Within DFT (PBEsol), tetragonal Sc2O2Se (I4/mmm) is found to have an elastic constant C33 of 183.6 GPa and an elastic constant C44 of 9.06 GPa.
trigonal ordered SnS0.5SeTe0.5 (P3m1) was studied in PBE+D3(BJ), where its formation energy equals -0.17 eV/atom.